We ran r2SCAN on orthorhombic Ba₂AlGe₃ [Fmmm, orthorhombic] and found that its electrons per atom (filled shells, Ge 4p) is 3.3 and its band centre from the Fermi level (filled shells, Ge 4p) is -2.90 eV.